Calculated properties

zircon (ZrSiO4), pair made of a La substitutional on Zr and a N substitutional on O, in its lowest form at each charge by DFT-HSE06 (remark: the spin is unsure; not checked against measurements) -> relaxation volume in charge state 0 20.0 Å^3
monoclinic hafnium oxide, pair made of a Lu substitutional on Hf and a Ta substitutional on Hf, in its lowest form at each charge by DFT-r2SCAN (remark: the supercell may bias an open shell's anisotropy; not checked against measurements) -> rate of change of the formation energy with equibiaxial tensile strain in (001), charge -1, Fermi level at the top of the valence band -74 meV/%, formation energy change per unit tensile strain under [100] uniaxial stress, q = -1, E_F at the valence band maximum -64 meV/%
purple plague (space group Fm-3m), Mn substitutional on Au, rich limits set by the pure elements or spontaneous vacancies, ignoring other compounds by RPBE on r²SCAN geometries (remark: not checked against measurements) -> dissolution energy of Mn from bulk Mn (Au-rich) 1.71 eV, dissolution energy of Mn from bulk Mn (Al-rich) 0.46 eV
amorphous In-Ga-Zn oxide (In:Ga:Zn = 10:1:1), O atom (bonded to 2 In and 1 Ga; 2.99 Å from the defect) at an O vacancy holding one H (charge +1; as H on metal; the missing O was bonded to 2 Ga and 1 Zn; nearest metals Ga at 1.8 Å, Zn at 1.9 Å, Ga at 2.8 Å, Ga at 3.2 Å and In at 3.5 Å) by LAK on r²SCAN geometries (remark: such values missed their lab check; a learned potential made the glass) -> oxygen-17 quadrupolar coupling C_Q 3.82 MHz
clean Si(111)-2×2 with adatoms, reaction Si3H8(g) → Si2H5* + SiH3* (dissociative adsorption; Si2H5 goes to the Si adatom and SiH3 to the Si rest atom) at an adatom and the nearest rest atom (bare Si and bare Si), 1.54 nm² cell by transition-state theory on HSE06-D3(BJ)//r²SCAN+rVV10 (remark: r2SCAN+rVV10 missed its lab check on barriers) -> log10 of the rate constant (s⁻¹) for reaction from the adsorbed state at 800 °C 9.6, log10 of the rate constant (s⁻¹) for reaction from the adsorbed state at 1000 °C 9.9
intermediate in the aqueous cleavage of the Si-H bond of Si(SiH3)F2-H (a cluster model of silicon) by HF with H3O⁺, 3 further explicit waters, etchant at 1 mol/L, its parts already together, associative path; at this point: adduct by B3LYP-D4/C-PCM -> Si–H distance to the leaving group 1.477 Å
β-gallium oxide (space group C2/m), pair made of a Be substitutional on Ga and a Ti substitutional on Ga, charge +1, spin 1/2, on the Ga site with 4 O at a mean 1.84 Å and the Ga site with 6 O at a mean 2.00 Å, about Cs symmetry, nucleus: O with 1 Be at 1.59 Å and 2 Ga at 1.83 to 1.94 Å, 2.68 Å from the atom with the most spin, mean of 2 alike by r²SCAN on HSE06 geometries (remark: in a test radical the isotropic part was over 25% off the all-electron value) -> isotropic ¹⁷O HFCC -5.95 MHz, anisotropic part b of the ¹⁷O hyperfine interaction (A∥ = a_iso + 2b) -7.89 MHz
interstitial H in amorphous In2O3 (in cells of 150 atoms), mean over sites by DD-PBE0 (remark: a learned potential made the glass; leaves out levels buried in the valence band, so may be too shallow) -> filled Kohn-Sham defect level of H relative to the conduction band minimum (CBM) in the -1 charge state -2.00 eV
RhCl* on Al/Rh-terminated RhAl(110) precovered with 5.9 AlCl/nm², 1.01 nm² cell by rev-vdW-DF2 (remark: an adsorbed state may be short-lived) -> net Bader charge of the adsorbate -2.13 e, ΔWF on adsorption 0.22 eV, highest harmonic wavenumber of the adsorbate 313 cm-1
thermal ALD of CuAl on Al/Cu-terminated η2-CuAl(001) (axes b < c < a) from Cu(P(CH3)3)Cp, then Al(CH3)3, doses: 10 Pa for 2 s then 100 Pa for 10 s, with 5 s purges by a mean-field microkinetic model on r²SCAN+rVV10//rev-vdW-DF2 (worse than guessing on published processes) (remark: this model missed its lab check; the precursor already loosens a ligand as it lands; the model has no sink for the precursor's carbon, so any that stays limits growth; saturation is unsure, as dense layers rebuild the surface; self-limited growth, off the film's composition, with solid C favoured; not yet steady) -> net per-cycle Al growth at 200 °C 0.074 atoms/nm², net per-cycle Cu growth at 200 °C 0.20 atoms/nm²
aluminum nitride (space group P63mc), interstitial Na at the core of the pure screw threading dislocation with b = [0001], Burgers vector [0001], line along [0001], lowest core structure found, one defect per 10.0 Å of line by DFT-r2SCAN -> nearest-neighbor distance of Na in bulk, q = +1 2.10 Å, Löwdin partial charge of Na in the bulk for the +1 charge state 0.89 e
zinc-blende CdTe (space group F-43m), Cu migration by the interstitial mechanism, path: the lowest for long-range travel, charge +1 by DFT-PBEsol (remark: a rival form or path lies close; not checked against measurements) -> activation volume for migration (positive when the barrier increases with pressure) -4.0 Å^3, dE_m/dε for in-plane biaxial strain, (001) plane (ε > 0 in tension, min. over orientations) 0 meV/%, maximum ∂E_m/∂ε_biax over orientations, (001) plane, tensile strain positive 10 meV/%, (∂E_m/∂ε)_min over orientations, uniaxial stress along [110], tension positive -11 meV/%, upper limit over orientations of the slope of hopping barrier versus tensile strain, uniaxial loading along [110] 13 meV/%
amorphous In-Ga-Zn oxide (In:Ga:Zn = 3:2:1), In atom (bonded to 4 O and 1 H; to 6 O without the defect; 1.87 Å from the defect) at interstitial H (charge -1; as H on metal; nearest metals Zn at 1.8 Å, In at 1.9 Å, Ga at 2.6 Å, Ga at 3.0 Å and In at 3.0 Å) by HSE06 on r²SCAN geometries (remark: such values missed their lab check, which had only other elements; a learned potential made the glass; usually not the lowest form at this charge) -> C_Q (e²qQ/h) of ¹¹⁵In 166 MHz
Si0.5Ge0.5(100) with Si–OH and Ge–H on every dimer, alternating sides along the dimer row, Si atom (in Cl5Si2; bonded to 2 Cl and Si, and to O of the surface) of the adsorbed product of the step O-H* + Si2Cl6 → O-Si(SiCl3)Cl2* + HCl (SiCl3 = trichlorosilyl), coverage 0.82 per nm² by r²SCAN ΔSCF on r²SCAN+rVV10 geometries (remark: its lab check passed, but had no case like this; one random arrangement of the alloy; the product may have lower forms) -> E_B(Si 2p3/2) (adsorbate-free surface E_vac = 0, calibrated to one experimental line) 107.33 eV, Si 2p3/2 core-level shift with respect to the substrate line 3.69 eV, initial-state component of the Si 2p3/2 binding energy shift with respect to the substrate line 2.18 eV, final-state term of ΔE_B(Si 2p3/2) relative to the substrate peak 1.51 eV
a-GaZnO (Ga:Zn = 1:1), O atom (neighbours Ga at 1.81 Å (which has 4 O), Zn at 1.87 Å (3 O), Zn at 1.93 Å (4 O); 3.08 Å from the defect) at an O vacancy (charge +2; the missing O was bonded to 3 Ga; nearest metals Ga at 1.8 Å, Ga at 2.2 Å, Ga at 2.5 Å, Zn at 2.9 Å and Zn at 3.8 Å), 1 eV broadening, energy scale calibrated to ZnO's measured peak by r²SCAN with half a core hole (remark: such values missed their lab check; a learned potential made the glass; includes a lasting rearrangement of the glass) -> O K-edge absorption onset at a cross section of 0.25 Mb 532.40 eV, centre of gravity of the oxygen K-edge X-ray absorption spectrum over 528–548 eV 539.18 eV, O K-edge XAS peak position (1st of 4 peaks) 535.8 eV, O K-edge NEXAFS peak energy (2nd peak out of 4) 539.4 eV, energy position of peak 3 of 4 in the O K-edge absorption spectrum 542.7 eV, X-ray absorption peak energy E_p (O K edge, 4th of 4 peaks) 547.0 eV
bare Pd(111), ordered monolayer of the thiol C6H6S (R-SH → RS* + ½ H2, R = phenyl) by BEEF-vdW on rev-vdW-DF2 geometries (remark: not checked against measurements; r2SCAN+rVV10's magnetism here may be an artefact; a small difference, which magnifies errors) -> incremental reaction energy per added molecule (3.81 → 4.36 nm⁻², negative if exothermic) -0.3 eV, incremental reaction energy per added molecule (4.36 → 5.09 nm⁻², negative if exothermic) 0.0 eV